formula; symmetry; method; remark; result
zinc-blende lead monoselenide; -; PBEsol; doubtful: the cell is unstable against strain in DFT; "c11 35.85 GPa; c12 33.50 GPa; c44 -7.36 GPa"
NiZrP2; P4/nmm; SevenNet-0 (machine-learned potential); -; "c11 218.4 GPa; c12 114.6 GPa; c13 119.8 GPa; c33 216.2 GPa; c44 -9.04 GPa"
InAuO; P4/mmm; SevenNet-l3i5 (machine-learned potential); doubtful: it relaxed to a cell whose proportions differ from the given one's by over 8%; "c11 159.1 GPa; c12 139.4 GPa; c13 6.21 GPa; c33 153.5 GPa; c44 10.70 GPa"
cubic disilver oxide; -; PET-OMat-S (machine-learned potential); -; "c11 69.49 GPa; c12 74.29 GPa; c44 3.35 GPa"
SnHfGe2; R3m; MACE-MPA-0 (machine-learned potential); -; "c11 61.83 GPa; c12 43.32 GPa; c13 50.45 GPa; c33 67.03 GPa; c44 -2.64 GPa"
tin(IV) oxide; P42/nmc; MACE-MPA-0 (machine-learned potential); doubtful: the cell is unstable against strain in DFT; "c11 255.9 GPa; c12 232.4 GPa; c13 57.47 GPa; c33 161.4 GPa; c44 -18.48 GPa"
InBN2; P3m1; PET-OMat-S (machine-learned potential); doubtful: the cell is unstable against strain in DFT; "c11 -88.39 GPa; c12 413.5 GPa; c13 101.7 GPa; c33 492.9 GPa; c44 42.71 GPa"
MnFePtPd; P4mm; MACE-MPA-0 (machine-learned potential); not the ground state; "c11 176.7 GPa; c12 235.6 GPa; c13 145.0 GPa; c33 240.6 GPa; c44 85.39 GPa"
Sn2MgIn; Fm-3m; PET-OMAD-S (machine-learned potential); -; "c11 33.42 GPa; c12 52.67 GPa; c44 11.08 GPa"
AlAgO3; Pm-3m; MACE-MPA-0 (machine-learned potential); -; "c11 241.9 GPa; c12 111.8 GPa; c44 -3.84 GPa"
face-centered cubic elemental tantalum; -; EAM (force field); doubtful: the cell is unstable against strain in DFT; "c11 71.27 GPa; c12 148.3 GPa; c44 69.46 GPa"
Pd2ZnBi; Fm-3m; PET-OMAD-S (machine-learned potential); -; "c11 129.2 GPa; c12 117.2 GPa; c44 -16.50 GPa"